Simulation summary

According to r2SCAN+rVV10, InP(110) + 4.1 N/nm² (adsorbed on the bare surface) (1.47 nm² slab cell) (remark: a rebuilt layer, which a real surface needn't reach) has an average Bader charge, before surface modification, on surface In atoms that receive 1 added N of 0.91 e, a final-state mean Bader charge of surface indium bonded to 1 added N of 1.10 e, a mean d(In–P) of intact back bonds, pre-modification, surface In receiving 1 added N of 2.552 Å and a mean bond distance from surface In carrying 1 added N to its back-bonded P neighbours, intact bonds, after modification of 2.581 Å.
At the r2SCAN+rVV10 level, GaN(10-10) + 6.1 H/nm² (adsorbed on the bare surface) (0.99 nm² slab cell) shows an average Bader charge, before surface modification, on surface Ga atoms that receive 1 added H of 1.55 e, a final-state mean Bader charge of surface gallium bonded to 1 added H of 1.52 e, a mean d(Ga–N) of intact back bonds, pre-modification, surface Ga receiving 1 added H of 1.867 Å and a mean bond distance from surface Ga carrying 1 added H to its back-bonded N neighbours, intact bonds, after modification of 1.966 Å.
At the r2SCAN+rVV10 level, hydroxylated bixbyite Y2O3(111), with 3.1 bridging OH per nm², after adsorbing 4.1 HCl per nm² (1.94 nm² cell) (remark: a rebuilt layer, which a real surface needn't reach) shows an average Bader charge, before surface modification, on surface O atoms that receive 1 added H of -1.47 e, a final-state mean Bader charge of surface oxygen bonded to 1 added H of -1.37 e, a mean d(O–Y) of intact back bonds, pre-modification, surface O receiving 1 added H of 2.229 Å and a mean bond distance from surface O carrying 1 added H to its back-bonded Y neighbours, intact bonds, after modification of 2.396 Å.
At the r2SCAN+rVV10 level, a rearranged configuration of clean monoclinic HfO2(001) after HBr adsorption at 8.5 molecules/nm² (1.05 nm² slab cell) (remark: a rebuilt layer, which a real surface needn't reach) shows a mean q_Bader(Hf) before modification, lifted surface Hf bonded to 3 added Br atoms of 2.63 e and a ⟨q_Bader⟩ after modification, lifted surface Hf bonded to 3 added Br of 2.44 e.